First-principles data

hydroxylated α-cristobalite SiO$_2$(101) (single silanols, 4.9 OH/nm²), band of the O-H stretch of weakly hydrogen-bonded OH bonded to Si (the lower in wavenumber of 2 such; one mode per cell) at the reacting site before the step O-HfBr3* + NH3 → O-HfBr2(NH2)* + HBr (earlier: HfBr4 binds at O-H and loses Br as HBr), supercell cross-section 1.6 nm² | HSE06-D3(BJ) (remark: such values missed their lab check in r2SCAN+rVV10) | harmonic wavenumber 3690 cm-1